First-principles data

When a free-standing (100) film of 6 cation layers cut from polar orthorhombic (Pca21) HfO2 (polar axis c, with 1 HF taken up on each face per 25 Å² cell) is calculated with r2SCAN+rVV10 (remark: not checked against measurements), the mean bond length in cation layer 1 (counted from the surface, mean of both faces) is 2.096 Å, the mean bond length in cation layer 2 (counted from the surface, mean of both faces) is 2.126 Å and the mean bond length in cation layer 3 (counted from the surface, mean of both faces) is 2.129 Å.

We ran r2SCAN+rVV10 on a freestanding Hf0.5Zr0.5O2 membrane with (-111) faces and 6 cation layers, derived from the monoclinic P21/c polymorph (clean (2×1) slab, Hf planes alternating with Zr planes) (remark: not checked against measurements) and found that its mean bond length in cation layer 1 (counted from the surface, mean of both faces) is 2.115 Å, its mean bond length in cation layer 2 (counted from the surface, mean of both faces) is 2.133 Å and its mean bond length in cation layer 3 (counted from the surface, mean of both faces) is 2.133 Å.